{"compound": "ordered Mg0.5Hg0.5Se0.125S0.125Te0.75", "space_group": "Cm", "method": "r2SCAN", "excess enthalpy over a mechanical mixture of P3m1 Mg2Hg2STe3 and P3m1 Mg2Hg2SeTe3 [meV/atom]": -0.165}